Simulation summary

crystal & space group & case & functional & remark & result \\
\hline
amorphous InZnO_x (In/Zn = 1/3) & - & O atom (bonded to 4 Zn; 2.84 Å from the defect) at an O vacancy with one H 2.2 Å away (charge -1; as H on metal; the missing O was bonded to 1 In and 3 Zn; the metals nearest to the vacant site are Zn at 1.6 Å, In at 1.9 Å, Zn at 2.1 Å, Zn at 2.2 Å and Zn at 3.2 Å) & r²SCAN & such values missed their lab check; a learned potential made the glass; the structure isn't a minimum in HSE06; it may ionize in a larger cell; metals trap two of the electrons, and in HSE06 such forms are almost never as stable as charge +1 & ¹⁷O QCC (C_Q) -2.20 MHz; electric field gradient asymmetry parameter 0.38 \\
pristine Ta(110) & - & surface Ta atom (bonded to H and 10 Ta, and to Si of the adsorbate; level with the adsorbate-free surface's top heavy atom; one of 3 alike) beside reacted SiH4 (split into SiH (on Ta) and 3 × H (on Ta)), coverage 0.81 per nm² & RPBE ΔSCF on r2SCAN+rVV10 geometries & its lab check passed, but had no case like this; other products may be lower & BE(Ta 4f7/2) relative to the Fermi edge with single-line experimental calibration 21.80 eV; ΔE$_{B}$(Ta 4f7/2) relative to the substrate line 0.23 eV \\
bond scission in Al(C$_{2}$H$_{5}$)$_{3}$* to give Al(C$_{2}$H$_{5}$)$_{2}$* and C$_{2}$H$_{5}$* on Al-terminated Al$_{3}$Ti(110) with a pre-existing Cl adlayer of 10.0 atoms per nm² & - & 1.4 nm² cell & RPBE//rev-vdW-DF2 & the surface itself rearranges; the layer has a lower arrangement that the search missed; may include a further rebuilding of the surface; no saddle was found on the path; the reactant is unbound in this method, so this means little & forward barrier on the proposed reaction coordinate, measured from the adsorbed reactant 0.43 eV \\
amorphous GaZnO_x (Ga/Zn = 2/1) & - & Ga atom (bonded to 4 O; 3.73 Å from the defect) at an O vacancy holding two H (charge 0; as two H on metals; the missing O was bonded to 2 Ga and 2 Zn; nearest metals Ga at 2.2 Å, Ga at 2.4 Å, Zn at 2.5 Å, Zn at 2.6 Å and Ga at 3.6 Å) & r²SCAN & such values missed their lab check; a learned potential made the glass; the sign means little, as η is near 1 & nuclear quadrupole coupling constant C_Q of ⁷¹Ga 18.3 MHz; electric field gradient asymmetry parameter 0.96 \\
the reaction SiBr2* → SiBr* + Br* on Si-terminated HfSi(210) (axes b < c < a) & - & - & harmonic transition-state theory on optB88-vdW//rev-vdW-DF2 & the same calculation in rev-vdW-DF2 missed its lab check on barriers & log10(k$_{1}$/s⁻¹), forward step, T = 200 °C 11.9; log10(k$_{1}$/s⁻¹), forward step, T = 300 °C 12.1; log10(k$_{1}$/s⁻¹), forward step, T = 400 °C 12.2; base-10 logarithm of the per-site reverse rate constant in s⁻¹ at 300 °C and unit coverages 9.7; common logarithm of the reaction probability per molecule striking the surface from the gas at 300 °C 0.0 \\
gaseous IrOBr4 & - & name: tetrabromooxoiridium & binary-encounter-Bethe (BEB) theory on G0W0 levels//ωB97X-D3(BJ) & not checked against measurements & electron-impact ionization rate constant (Maxwellian EEDF, T$_{e}$ = 2 eV) 8e-16 m³/s; electron-impact ionization rate constant (Maxwellian EEDF, T$_{e}$ = 3 eV) 6.4e-15 m³/s; electron-impact ionization rate constant (Maxwellian EEDF, T$_{e}$ = 5 eV) 3.9e-14 m³/s; electron-impact ionization rate constant (Maxwellian EEDF, T$_{e}$ = 10 eV) 1.9e-13 m³/s \\
amorphous mixed oxide of indium, gallium and zinc in the atomic proportions 2:3:1 & - & O atom (bonded to 1 In and 2 Ga; 2.86 Å from the defect) at interstitial H (charge -1; as H on metal; nearest metals Ga at 1.9 Å, In at 1.9 Å, Ga at 3.0 Å, Ga at 3.2 Å and Ga at 3.3 Å) & LAK on r2SCAN geometries & such values missed their lab check; a learned potential made the glass; usually not the lowest form at this charge & ¹⁷O QCC (C_Q) 4.60 MHz \\
Ru(0001)-p(2×2)-O (θ = 1/4, hcp sites) & - & surface O atom (bonded to 2 Ru, and to Si of the adsorbate; 0.6 Å above the adsorbate-free surface's top heavy atom) beside reacted SiH2(NEt2)2 (split into C8H20N2Si (on O and Ru) and 2 × H (on Ru)), coverage 0.57 per nm² & r2SCAN+rVV10 & other products may be lower & shortest O–Ru bond 2.10 angstrom; distance from O to its farthest bonded Ru neighbor 2.26 angstrom; O–Si bond length to the adsorbate 1.70 angstrom \\
bare anatase TiO2(101) & - & N atom (bonded to H, N and C; donating an H bond to O) of intact adsorbed benzotriazole, coverage 0.86 per nm² & HSE06 ΔSCF on r2SCAN+rVV10 geometries & not checked against measurements & core-level N 1s binding-energy shift (relative to N bonded to H, C and N in gaseous benzotriazole) -0.62 eV \\
amorphous mixed oxide of indium, gallium and zinc in the atomic proportions 10:1:1 & - & In atom (bonded to 5 O; 2.57 Å from the defect) at an O vacancy (charge +2; the missing O was bonded to 2 In and 1 Zn; nearest metals Zn at 1.7 Å, In at 2.5 Å, In at 2.6 Å, In at 3.4 Å and In at 3.5 Å) & LAK on r2SCAN geometries & such values missed their lab check, which had only other elements; a learned potential made the glass & ¹¹⁵In C_Q 210 MHz \\
Nd-substituted m-phase ZrO$_{2}$ (P21/c) with a Nd cation fraction of 6.25% and a compensating O-vacancy fraction of 1.56% & - & clamped to the polar phase's (111) plane at +2% biaxial strain, in its own lowest orientation, one quasi-random Zr30Nd2O63 cell & LDA & not checked against measurements & ΔE relative to the polar Pca2_1 film -3.8 meV per formula unit \\
the first intermediate in the aqueous cleavage of the Mo-O bond of MoO2(OH)-OMoO2OH (a cluster model of MoO3) by HF2⁻ & - & 4 further explicit waters, etchant at 1 mol/L, a path on which the metal first binds the new group; at this point: with the bond whole and a new group other than water on the metal & ωB97M-V/SMD//B3LYP-D4 & - & WBI(Mo–O_leaving) 0.68; q$_{IAO}$(central Mo) 1.92 e; partial charge on the leaving oxygen from intrinsic atomic orbital analysis -0.81 e; WBI(Mo–F, new bond) 0.56 \\
a 4-atom Bi cluster on θ-TaN(0001), with a full layer of NH in the places of the next N & - & lowest form found, unreacted with the surface & PBEsol & the same calculation in r2SCAN+rVV10 missed its lab check; the intact adatom is only metastable; an idealized termination & island binding energy per atom with respect to well-separated adatoms (> 0 if bound) 1.68 eV; energy cost of splitting off one atom as an isolated adatom 3.00 eV \\
bulk crystalline AgCl & Fm-3m & etch reaction AgCl(s) + pyridine(g) → AgCl(py)(g) (py = pyridine) & RPBE//r2SCAN+rVV10 & only r2SCAN+rVV10 has a lab check's verdict & energy change of the overall reaction per etched atom -0.09 eV \\
0.5 ML O/W(110) in the (2×1) phase with O in threefold hollows & - & reaction MeOH → OMe* + H* (dissociative adsorption), 1.13 nm² cell & transition-state theory on rev-vdW-DF2//r2SCAN+rVV10 & r2SCAN+rVV10 missed its lab check on barriers & base-10 logarithm of the rate constant (s⁻¹) at 100 °C, with the adsorbed state as the initial state 10.1; base-10 logarithm of the rate constant (s⁻¹) at 200 °C, with the adsorbed state as the initial state 10.7; base-10 logarithm of the rate constant (s⁻¹) at 300 °C, with the adsorbed state as the initial state 11.1; base-10 logarithm of the rate constant (s⁻¹) at 400 °C, with the adsorbed state as the initial state 11.4 \\
bare diamond(100), with symmetric dimers (2×1) & - & C atom (in C2H3O2; bonded to 3 H and C) of reacted acetic acid (split into C2H3O2 (on C) and H (on C)), coverage 0.99 per nm² & r2SCAN+rVV10 & other products may be lower & bond distance R(C–H) 1.09 angstrom; C–C bond length 1.49 angstrom; vertical offset Δz from the highest non-H atom of the pre-adsorption surface 2.6 angstrom \\
AlN (space group P63mc) with 1.39% Ge occupancy of the Al sites (6.7×10²⁰ Ge atoms per cm³) & - & periodic array of neutral dopants, at the undoped r2SCAN lattice, no spin-orbit coupling & TASK on r2SCAN geometries & not checked against measurements & computed band center of the majority-spin Ge s states within the gap relative to E$_{VBM}$ 4.25 eV; computed minimum energy of the majority-spin Ge s impurity band in the band gap, measured from the valence-band edge 4.18 eV; computed maximum energy of the majority-spin Ge s-derived gap states above the VBM 4.28 eV; occupancy of the majority-spin in-gap Ge s level 100 %; Ge character of the majority-spin Ge s level in the band gap 36 % \\
SiH$_{3}$CH$_{3}$* → CH$_{3}$* + SiH$_{3}$* on Si-terminated Mo$_{3}$Si(110) with 3.7 PF$_{3}$ nm⁻² preadsorbed & - & 1.35 nm² cell & harmonic transition-state theory on RPBE//rev-vdW-DF2 & the layer rearranges into a higher form than its reference, and a lower one may exist & base-10 logarithm of the per-site reverse rate constant in s⁻¹ at 300 °C and unit coverages 4.4; log10 of the reactive sticking probability at 300 °C, assuming no blocking by the layer -17.9 \\
α-cristobalite SiO$_{2}$(101) with a trimethylsiloxy grafting density of 2.4 nm⁻² and 2.4 OH groups per nm² & - & band of the symmetric C-H stretch of CH3 bonded to Si (2 modes per cell) at the reacting site before the step O-H* + SiMe3(NMe2) → O-SiMe3* + HNMe2, 1.6 nm² cell & rev-vdW-DF2 & one of several forms of this termination & average bond length for the stretching mode 1.104 angstrom \\
α-AlF3(01-12) at its sixfold site & - & reaction Al* + 3 F* + Ga(NMe2)3(g) → Al vacancy + AlF2(NMe2)(g) + GaF(NMe2)2(g) at a top Al atom (originally bonded to 6 F), 1.92 nm² cell & r2SCAN+rVV10 & this method missed its lab check on which materials etch & energy change of the overall reaction per etched atom 5.92 eV \\
ordered In$_{0.25}$Al$_{0.75}$P & P-43m & Sb$_\text{P}$ center, an ordered alloy, with the pure elements as reservoirs & r2SCAN with HSE06 band edges & not checked against measurements & formation energy with the Fermi level at midgap 1.26 eV; favoured charge state with the Fermi energy at the middle of the band gap 0.00 e \\
amorphous InZnO_x (In/Zn = 2/1) & - & H atom (neighbours In at 1.90 Å (which has 3 O), In at 2.00 Å (5 O); nearest O at 2.80 and 2.85 Å) at an O vacancy holding one H (charge 0; as H on metal; the missing O was bonded to 3 In; nearest metals In at 1.8 Å, In at 2.3 Å, In at 2.3 Å, Zn at 3.1 Å and In at 3.5 Å) & LAK on r2SCAN geometries & not checked against measurements; a learned potential made the glass; it may ionize in a larger cell; this form is never the stable one in HSE06 & ¹H isotropic hyperfine parameter a 211 MHz; smallest-magnitude eigenvalue of the ¹H hyperfine matrix 206 MHz; A$_{mid}$(¹H) (hyperfine principal value of intermediate magnitude) 207 MHz; largest-magnitude principal value of the ¹H hyperfine tensor 220 MHz \\
amorphous Ru$_{70}$Ta$_{30}$ with one added Ga atom & - & relaxed from the largest voids, mean over sites & PBEsol on r2SCAN geometries & not checked against measurements; a learned potential made the glass; other atoms move most in some hops & saddle-point solution energy of the lowest-barrier hop vs. bulk Ga 1.01 eV \\
an O vacancy with added 2 F near the interface of monoclinic HfO2(001) on amorphous SiO2 & - & 0.6 Å into the amorphous SiO2 from interface 1 & HSE06 & one site in one model & integrated spin density in charge state -2 0.00 Bohr magnetons \\
reaction Cu(hfac)(cod)(g) + 1/2 SiH(CH3)3(g) → Cu(s) + 1/2 Si(CH3)3(OC(CF3)(CHC(CF3)(O)))(g) + 1/2 Hhfac(g) + cod(g) & - & Hhfac: hexafluoroacetylacetone (enol), cod: 1,5-cyclooctadiene, hfac: hexafluoroacetylacetonate & ωB97M-V with measured sublimation enthalpies & this method missed its lab check & enthalpy change of the reaction at 298 K -0.33 eV \\
amorphous InGaZnO$_{4}$ slab bearing 6.9 OH per square nanometer of surface & - & band of the O-H stretch of OH bonded to two Zn (mixed with the O-H stretch of OH bonded to Ga and In; one mode per cell) at the reacting site after the step O-H* + O-SiH3* → (O)2SiH2* + H2 (earlier: SiH3(NiPr2) binds at O-H and loses NiPr2 as HNiPr2), 1.2 nm² cell & rev-vdW-DF2 & not checked against measurements; one small patch, and a learned potential made the glass; the product may have lower forms & IR intensity per cell with the field normal to the surface 25 km/mol \\
amorphous In-Ga-Zn oxide (In:Ga:Zn = 1:2:1) & - & Ga atom (bonded to 4 O; 3.74 Å from the defect) at an O vacancy (charge +2; the missing O was bonded to 2 Ga and 1 Zn; nearest metals Ga at 2.5 Å, Zn at 2.7 Å, Ga at 2.7 Å, Ga at 2.9 Å and Ga at 3.1 Å) & r²SCAN & not checked against measurements; a learned potential made the glass; without the cell's charged background, about 0.2 eV higher per unit of positive charge; with the core hole its sign may differ & initial-state Ga 1s core-level binding energy shift relative to the Ga average in the defect-free film 0.40 eV; Ga 1s binding energy shift in the initial-state approximation, relative to the same atom without the defect 0.09 eV \\
interstitial O near the interface of SiO2 on Si3N4 & - & 0.5 Å into the amorphous SiO2 from interface 2, bonded to 2 Si at charge +2, bonded to 2 Si at charge -2 & HISS & one site in one model; shallow levels aren't counted; includes a wider rearrangement of the stack; the defect moves or rebonds away from this site; its depth differs with its charge & stable charge state at the VBM of amorphous Si$_{3}$N$_{4}$ 2 e; defect charge state with the Fermi level at the conduction band edge of amorphous Si$_{3}$N$_{4}$ -2 e \\
polar orthorhombic (Pca21) Hf0.5Zr0.5O2 & - & (011) film at +2% biaxial strain, one quasi-random Hf16Zr16O64 cell, uniform polarization reversal through the tetragonal structure & PBEsol & not checked against measurements; the band's highest image may be no saddle; the tetragonal structure is distorted & ferroelectric switching barrier 58.2 meV per formula unit \\
amorphous In-Ga-Zn oxide (In:Ga:Zn = 1:3:6) & - & Zn atom (bonded to 4 O; 1.99 Å from the defect) at an O vacancy (charge 0; the missing O was bonded to 1 Ga and 3 Zn; nearest metals Zn at 1.5 Å, Ga at 1.6 Å, Zn at 2.0 Å, Zn at 2.7 Å and Zn at 3.5 Å) & LAK on r2SCAN geometries & such values missed their lab check; a learned potential made the glass & ⁶⁷Zn NMR quadrupolar coupling parameter C_Q -11.0 MHz \\
ordered AlSb$_{0.5}$As$_{0.5}$ & P-4m2 & P$_\text{Sb}$ center, an ordered alloy & r2SCAN+rVV10 with HSE06 band edges & - & single stable charge state of the dopant 0.00 e \\
HfZrO4 & Pc & Al on Zr's site next to interstitial H, net spin 1 μB at charge -1 and 0 μB at charge -2, in a metastable form at charge -2 & HSE06 + one-dimensional multiphonon theory & one charge is never the lowest (negative U); such values missed their lab check badly, and real capture can be far faster & direct multiphonon-emission cross section for conduction-band electron capture at 300 K, q = -1 6.7e-19 cm²; direct multiphonon-emission cross section for conduction-band electron capture at 150 K, q = -1 9.7e-21 cm²; direct multiphonon-emission cross section for conduction-band electron capture at 450 K, q = -1 4.7e-18 cm²; electron capture coefficient C$_{n}$ at 300 K by direct multiphonon capture, initial charge state -1 5.9e-12 cm³/s; thermal activation energy of σ$_{n}$ near 300 K, electron capture at q = -1 0.14 eV \\